pristine β-Si3N4(0001), surface N atom (bonded to 2 Si, and to Si of the adsorbate; 0.1 Å below the adsorbate-free surface's top heavy atom) beside reacted SiMe3(NMe2) (split into C4H11NSi (on N and Si), H (on N) and CH3 (on Si)), surface concentration Γ = 0.67 nm⁻² by r²SCAN+rVV10 (remark: the surface is metastable, as it has a lower form; other products may be lower) → shortest N–Si bond 1.76 Å, largest bond length d(N–Si) 1.84 Å, length of the N-Si bond to the adsorbed species 1.79 Å